DFT results

Formula; Symmetry; Case; Functional; Remark; Result; experiment
NbV3S8; C2/m, monoclinic; -; HSEsol; -; calculated Eg 0.0 eV; -
Al4Se3S; P3m1; +1.6% biaxial strain in the (0001) plane; PET-MAD-S 1.6+D3(BJ) (machine-learned potential); -; "strain energy 4.775 meV per atom; average in-plane stress (tensile positive) 1.937 GPa"; -
wurtzite aluminum antimonide; P63mc, hexagonal; biaxially strained by +0.8% in the (0001) plane; DFT-r2SCAN; -; calculated direct gap Eg,dir 1.257 eV; unstrained AlSb (zincblende, F-43m): smallest direct gap = 2.2 eV (300 K)
Li2IBr; P4/mmm; -; LAK; -; calculated direct gap Eg,dir 5.414 eV; -
Ga3AlO6; R3; -3% biaxial strain in the (0001) plane; GFN1-xTB (tight binding); -; "strain energy 18.53 meV per atom; average in-plane stress (tensile positive) -10.00 GPa"; -
Ga3InN4; P-43m, cubic; -; PBE+D3; -; E_f -0.3 eV per atom; -
HfZrIrP; Pm, monoclinic; -; DFT-PBE; -; E_f -1.1 eV per atom; -
Cd3SeTe2; P-3m1, trigonal; -; RPBE+SOC; -; density of electronic states g(E) within roughly 0.2 eV on either side of the Fermi level 0.320 states/eV per atom; -
VMoN2; P3m1; P3m1 order with 12% unlike pairs; DFT-PBEsol; -; average volume per atom 9 A^3/atom; -
HfW2TiSi4; Pm, monoclinic; -; DFT-PBEsol; -; average volume per atom 15 A^3/atom; -
NiCu2Al; Cmmm, orthorhombic; -; DFT-PBE; -; E_f -0.2 eV per atom; -
La2Rh2In; P4/mbm, tetragonal; -; DFT-r2SCAN; -; "crystallographic density Dx 8.490 g/cc; average nearest-neighbor distance 2.910 Å; cell length a 7.685 Å; lattice parameter c 3.964 Å; average distance from the In site to its 4 nearest neighbors 2.987 Å"; -
RhPtCuAl; F-43m; at 6 GPa; LDA (VWN)+SOC; -; "density of electronic states g(E) within roughly 0.2 eV on either side of the Fermi level 0.672 states/eV per atom; average band velocity magnitude at EF 3.794 10⁵ m/s"; -
titanium dioxide-II; Pbcn, orthorhombic; -; rigid-ion Morse (force field); -; "polycrystalline shear modulus in the Voigt-Reuss-Hill approximation 111.8 GPa; Hill-averaged Young's modulus 287.0 GPa; Poisson's ratio (Hill) 0.284; longitudinal wave speed cL in a polycrystal 9.340 km/s; polycrystalline transverse sound velocity 5.130 km/s; Debye temperature from elastic constants 779.8 K"; "TiO2 (P42/mnm): Poisson's ratio = 0.28 (296 K, purity 99.6%, sample density 4.01 g/cm3); TiO2 (phase not stated): Young's modulus = 293 GPa; TiO2 (rutile, P42/mnm): longitudinal speed of sound = 9.27 km/s (polycrystal), transverse speed of sound = 5400 m/s, or 5.4 km/s (average value), Debye temperature = 784.4 K (298 K, from elastic constants, Hill average of single-crystal elastic constants, ultrasonic pulse); TiO2 (tetragonal): shear modulus = 113 GPa (293 K, polycrystal average from single-crystal data)"
LiCoOSe; R3m, rhombohedral; under an applied pressure of 1.5 GPa; PET-OMat-S (machine-learned potential); -; average volume per atom 12 A^3/atom; -
TiTa3C4; P3m1, trigonal; -; DFT (LDA); -; average volume per atom 13 A^3/atom; -
GaAl4As5; Cm; -; HSE06@PBE; -; calculated direct gap Eg,dir 2.393 eV; -
SnSSe; -; sheet, biaxial strain ε∥ = +4.8%; HSE06@PBE; doubtful; CBM depth below vacuum 5.0 eV; -
InGa3Al2As6; P3m1; +1% biaxial strain in the (11-20) plane; GFN1-xTB (tight binding); -; "strain energy 1.557 meV per atom; average in-plane stress (tensile positive) 1.091 GPa"; -
In2GaSb3; P3m1, trigonal; -; RPBE; doubtful: it includes the strain energy of another functional's geometry; E_f -0.1 eV per atom; -
In7GaTe4Se4; Pm, monoclinic; -; r2SCAN+D3(BJ); -; effective mass of electrons 0.11 m0; -
GeSi3O8; Cmmm; +1.6% biaxial strain in the (001) plane, other dimensions held; DFT-PBEsol; -; effective mass of electrons 0.40 m0; -
Ag2MgHgAs2S6; P1, triclinic; [100] axis strained uniaxially by +0.75%; mBJ; -; hole effective mass (harmonic mean over directions) 1.360 m0; -
La2ScAlO6; C2/m, monoclinic; -; DFT (LDA); -; hole effective mass (harmonic mean over directions) 1.389 m0; -